1. Mg2Sn2PAs3 in Amm2, orthorhombic: mBJ computed band-gap energy 0.00 eV
2. BaGaBO4 in Pnma: evGW0@PBEsol computed band-gap energy 5.82 eV
3. Zr5Ta in P-62m, on the lattice of Ti5Ta: DFT-PBEsol computed band-gap energy 0.00 eV
4. WN in P6_3/mmc, hexagonal, keeping the NbN lattice: DFT-r2SCAN computed band-gap energy 0.00 eV
5. PdPt3In4 in Im-3m, cubic, +1.5% [110] uniaxial strain, lateral dimensions fixed: HISS+SOC computed band-gap energy 0.00 eV
6. C18H10F3NO6S4 in P-1, triclinic, at 1 GPa: PBE0 computed band-gap energy 2.43 eV
7. W3VCrN5 in R3m, rhombohedral: HSE12s (remark: not the ground state) computed band-gap energy 0.00 eV
8. double perovskite Ca2LaNbO6: M05-2X computed band-gap energy 8.20 eV
9. KAg3ZrSe2S2 in Cmm2, orthorhombic, +3% biaxial strain in (001), no Poisson relaxation: DFT-HSE06 computed band-gap energy 2.12 eV
10. Kr in Fm-3m, cubic, at 8 GPa: r²SCAN+D3(BJ) computed band-gap energy 8.70 eV; vs experimental value: Kr (solid, Fm-3m) at ambient pressure: band gap = 11.7 eV (from Wannier series limit, n=2 and 3 lines, optical exciton series)
11. SrPbSCl2 in P2/m, monoclinic: rVV10 computed band-gap energy 2.23 eV
12. In8NAs7 in R3, rhombohedral, under +1.5% shear between [1-100] and [0001]: DFT (LDA) computed band-gap energy 0.00 eV
13. MgCdSc3Ag in I4/mmm, tetragonal, +2% biaxial strain in (110), no Poisson relaxation: DFT-HSE06 computed band-gap energy 0.00 eV
14. WCo2 in Fd-3m: DFT-r2SCAN computed band-gap energy 0.00 eV
15. Mn4NiAl5 in P4/mmm, tetragonal, (100)-plane biaxial strain: +2%: DFT-PBEsol computed band-gap energy 0.00 eV
16. C4N5O3 in P-1, triclinic, at 4.5 GPa: HSE06+D3(BJ) computed band-gap energy 0.00 eV
17. SrIn5O8 in F-43m, cubic: N12 computed band-gap energy 0.00 eV
18. C4H4As8 in P2_1/c, monoclinic, at 12 GPa: DFT-HSE06 (remark: doubtful: the k-points may have missed a band edge, or a crossing of bands) computed band-gap energy 0.19 eV
19. Ba2SrIrSe6 in Fm-3m: DFT (LDA) (remark: doubtful: a missing or small moment may come from starting with too little spin, or none) computed band-gap energy 0.00 eV
20. C4H10Se in P2_1, monoclinic: r²SCAN+D3(BJ) computed band-gap energy 3.95 eV
21. ordered Ga4.5In1.5N in P-3m1, trigonal: DFT-HSE06 computed band-gap energy 0.00 eV
22. cubic double perovskite Sr2AlTaO6, uniaxial strain ∥ [110]: -2%: WC computed band-gap energy 3.50 eV
23. AgCu4PdSn2 in Pmm2: DFT-PBEsol computed band-gap energy 0.00 eV
24. Co5Ni3 in Cmmm, orthorhombic, uniaxial strain ∥ [100]: +0.75%: SCAN+rVV10 computed band-gap energy 0.00 eV
25. AgAu2Sn in Cmc2_1, orthorhombic: WC computed band-gap energy 0.00 eV
26. B3Al5As3Bi5 in R3m: DFT-PBEsol computed band-gap energy 0.00 eV
27. In4Hf2GeO12 in P1, triclinic: DFT-HSE06 computed band-gap energy 3.95 eV
28. ordered Mg0.25Cd0.75Te in R3m, rhombohedral: DFT-HSE06 computed band-gap energy 1.82 eV
29. Ni7GaAs2 in I4/mmm, tetragonal: revTPSS computed band-gap energy 0.00 eV
30. Sb2Te3 in P-3m1, trigonal, uniaxial strain ∥ [1-100]: +1%: rev-vdW-DF2 (remark: doubtful: the gap is so narrow that the bands may be crossed or inverted) computed band-gap energy 0.14 eV; vs experimental value: unstrained Sb2Te3 (rhombohedral, R-3m): band gap = 0.3 eV
31. NbW2S2Se4 in P3m1, trigonal: HSE06+D3(BJ) computed band-gap energy 0.00 eV
32. WTaPd4 in P4/mmm, tetragonal: SG4 computed band-gap energy 0.00 eV